Simulation summary

When In2SiO5 (Pnnm, orthorhombic) is calculated with r²SCANh, the theoretical band gap is 3.7 eV.

We ran r2SCAN meta-GGA on Hg2InGa2AlS8 (C2) and found that its net magnetic moment is 0.0 μB per atom.